Simulation summary

r2SCAN meta-GGA run on silver mercury aluminum sulfide (AgHg2AlS4) (I-42m), (100) surface plane, 14.4 Å slab finished: surface energy γ = 0.39 J/m2
DFT-LDA run on YTiIr2Al intermetallic (I-4m2), (100) surface plane, 4.0 Å slab (remark: doubtful: it includes the strain energy of another functional's geometry) finished: surface energy γ = 2.08 J/m2
HSE06 hybrid DFT run on wolframite-type GaTaO4 (P2/c), (001) surface, 7.4 Å film finished: surface energy γ = 1.51 J/m2
HSE06 hybrid DFT run on Sr2SbBr (R-3m), (11-20) surface plane, 11.9 Å slab finished: surface energy γ = 0.56 J/m2
HSE06 hybrid DFT run on LaRuGe3 (I4mm), (100) surface, 8.8 Å film (remark: doubtful: it includes the strain energy of another functional's geometry) finished: surface energy γ = 1.23 J/m2
HSEsol run on Lu2BiO2 (I4/mmm), (101) surface, 7.2 Å film (remark: doubtful: it includes the strain energy of another functional's geometry) finished: surface energy γ = 1.09 J/m2
PET-MAD-S 1.6 (machine-learned potential) run on TaAl intermetallic (P6_3/mmc), (10-10) surface plane, 12.6 Å slab finished: surface energy γ = 1.94 J/m2
MACE-MPA-0 (machine-learned potential) run on yttrium scandium aluminum oxide (Y2ScAlO6) (P2_1/c), (010) surface plane, 11.1 Å slab finished: surface energy γ = 1.20 J/m2
r2SCAN meta-GGA run on iron zirconium germanide (Fe6ZrGe4) (R-3m), (0001) surface plane, 6.6 Å slab (remark: not the ground state) finished: surface energy γ = 1.52 J/m2
BEEF-vdW run on calcium zinc aluminum germanide (Ca3ZnAl3Ge2) (P-62m), (10-10) surface plane, 6.0 Å slab (remark: doubtful: it includes the strain energy of another functional's geometry) finished: surface energy γ = 0.98 J/m2
HISS run on Ba6PdAg5 intermetallic (Cmmm), (100) surface plane, 8.4 Å slab (remark: doubtful: it includes the strain energy of another functional's geometry) finished: surface energy γ = 0.41 J/m2
MACE-MPA-0 (machine-learned potential) run on CrRhAs (P-62m), (10-10) surface, 22.1 Å film (remark: not the ground state) finished: surface energy γ = 1.20 J/m2